First-principles data

gaseous ReBr, name: rhenium monobromide; r2SCAN-D4//ωB97X-D3(BJ) (remark: not checked against measurements); VDE (anion): 1.67 eV
SiC (F-43m), (110) APB, offset in-plane from the ideal structure, free-electron density ne = 2×10²⁰/cm³; r²SCAN (remark: not checked against measurements); planar fault energy: 2267 mJ/m²
Mo(110) with an adatom, reaction Mo(CO)5* → Mo(CO)5(g) at the added Mo atom (originally bonded to 4 Mo), 1.75 nm² cell; r2SCAN+rVV10 (remark: not checked against measurements; a ligand lies nearer to the terrace than to the adatom; a state may be metastable); energy to desorb the etch product: 7.18 eV
TiN(111), with a full layer of O in the places of the next N, and H on one O in three versus amorphous SiO2 with 4.1 OH per nm², initial uptake of bis(cyclopentadienyl)dihydridomolybdenum with no inhibitor, precursor at 10 Pa; transition-state theory on r2SCAN+rVV10 (no better than guessing on published processes) (remark: this method missed its lab check on sticking probabilities; first steps on ideal surfaces, not a film's selectivity; one patch of a glass that a learned potential made; the slab has a lower form; this approach missed its lab check on selectivity; uptake on SiO2 may be too high; uptake on oxidised TiN is rough); lg of the uptake rate on surface-oxidised TiN relative to that on SiO2, at 350 °C: -1.3
monoclinic ZrO2 (P21/c), vacancy-chlorine pair (V_O–Cl_O), charge -2, spin 1/2, on the O site with 4 Zr at a mean 2.21 Å and the O site with 3 Zr at a mean 2.09 Å, about C1 symmetry, nucleus: Zr with 6 O at 2.10 to 2.30 Å, with the most spin; PBEsol on HSE06 geometries (remark: hardly checked against measurements for such a metal; the orbital term is left out, and may be large; the isotropic part lacks core polarization); b(⁹¹Zr) (axial hf coupling, A∥ = a + 2b): 5.21 MHz
an isolated pair of neutral Ar and Fe atoms, lowest electronic state found; scalar-relativistic r2SCAN; E(HOMO) at a distance of 1.1 Å: -4.42 eV; E(HOMO) at a distance of 1.2 Å: -4.31 eV; E(HOMO) at a distance of 1.3 Å: -3.92 eV; E(HOMO) at a distance of 1.4 Å: -3.61 eV; E(HOMO) at a distance of 1.5 Å: -3.37 eV; E(HOMO) at a distance of 1.6 Å: -3.49 eV
amorphous HfO2 with 6.7 OH/nm², (cyclopentadienyl)tris(dimethylamido)hafnium adsorbed on a full inhibitor layer of pyrrole (bound by pyrrole + OH* → C4H4N* + H2O; 3.3 per nm²), 1.19 nm² of surface per supercell; transition-state theory on r2SCAN+rVV10 (remark: not checked against measurements; one patch of a glass that a learned potential made; with estimated vibrations); activation energy for molecular desorption from the Arrhenius equation at 250 °C: 0.90 eV; log10 of the frequency factor for molecular desorption in s⁻¹ at 250 °C: 19.1; common logarithm of k_des in s⁻¹ for the molecularly adsorbed species leaving intact at 150 °C: 8.4; common logarithm of k_des in s⁻¹ for the molecularly adsorbed species leaving intact at 250 °C: 10.5; common logarithm of k_des in s⁻¹ for the molecularly adsorbed species leaving intact at 350 °C: 11.8
interstitial S atom at the asymmetric Σ75 interface joining (3 -4 0) and (2 -11 10) faces of fcc Cu grains, 52.2° misorientation, site at rank 33 of 62 in descending stability according to a machine-learned interatomic potential, solute atoms per area 1.04 nm⁻²; r2SCAN + Landauer transport (remark: this method missed its lab check on pure metals' clean boundaries; the solute changed the boundary's structure); change in specific resistance relative to the clean grain boundary: 0.109 fΩ m²; specific resistance (resistance × area): 0.305 fΩ m²; mean reflection coefficient for electrons: 26.3 %; area-normalized Landauer conductance: 0.8613 ×10¹⁵ S/m²
unsupported (210) nanosheet of 19 cation layers taken from cubic rock-salt MgO (Fm-3m), adsorbate-free; r2SCAN+rVV10 (remark: not checked against measurements); surface stress along the 4.19 Å cell edge (tensile positive): 4.90 N/m; surface stress in the in-plane direction orthogonal to the 4.19 Å edge of the surface cell (positive values tensile): -1.79 N/m; magnitude of the surface stress fxy (x along the 4.19 Å cell edge): 0.00 N/m
unsupported (110) nanosheet of 16 cation layers taken from cubic rock-salt ZnO (Fm-3m), adsorbate-free; r2SCAN+rVV10 (remark: not checked against measurements); interlayer spacing between cation layers 1 and 2 (numbered from the surface, averaged over both faces): 1.289 Å; interlayer spacing between cation layers 2 and 3 (numbered from the surface, averaged over both faces): 1.638 Å; interlayer spacing between cation layers 3 and 4 (numbered from the surface, averaged over both faces): 1.450 Å; interlayer spacing between cation layers 4 and 5 (numbered from the surface, averaged over both faces): 1.533 Å; interlayer spacing between cation layers 5 and 6 (numbered from the surface, averaged over both faces): 1.492 Å; interlayer spacing between cation layers 6 and 7 (numbered from the surface, averaged over both faces): 1.512 Å
CrB-type YSi (Cmcm), (111) top surface, current along [1-10], single crystal with fully diffuse surfaces; r2SCAN + a Boltzmann size-effect model (remark: not checked against measurements; its bulk resistivity comes from a calculation that missed its lab check); 295 K resistivity of a square nanowire, 5 nm × 5 nm cross-section: 137 μΩ cm; 295 K resistivity of a square nanowire, 10 nm × 10 nm cross-section: 88.6 μΩ cm; 295 K resistivity of a square nanowire, 20 nm × 20 nm cross-section: 64.5 μΩ cm
α-Al2O3 (surface orientation (0001), no adsorbates), ordered monolayer of the sulfonic acid C12H26O3S (R-SO3H → RSO3* + H*, R = dodecyl, H* on a surface anion); r2SCAN+rVV10 on rev-vdW-DF2 geometries (remark: not checked against measurements; a small difference, which magnifies errors); reaction energy per additional molecule as coverage goes from 2.56 to 3.41 nm⁻² (negative if favourable): -4.4 eV; reaction energy per additional molecule as coverage goes from 3.41 to 5.11 nm⁻² (negative if favourable): -2.6 eV